Calculated properties

[a mean-field microkinetic model on r²SCAN+rVV10//rev-vdW-DF2 (worse than guessing on published processes)] thermal ALD of TiSi2 on Si/Ti-terminated C54-TiSi2(131) (axes a < b < c) from TiCl4, then SiH3CH3, doses: 10 Pa for 2 s then 100 Pa for 10 s, with 5 s purges (remark: this model missed its lab check; some by-products' volatility is assumed; saturation is unsure, as dense layers rebuild the surface; no growth of TiSi2, with solid C favoured; that may be false, as this functional puts deposition too far uphill): net growth per cycle (GPC) of Si at 200 °C = 0.00 atoms/nm², net growth per cycle (GPC) of Ti at 200 °C = 0.00 atoms/nm², net growth per cycle (GPC) of Si at 300 °C = 0.00 atoms/nm², net growth per cycle (GPC) of Ti at 300 °C = 0.00 atoms/nm², net growth per cycle (GPC) of Si at 400 °C = 0.00 atoms/nm², net growth per cycle (GPC) of Ti at 400 °C = 0.00 atoms/nm²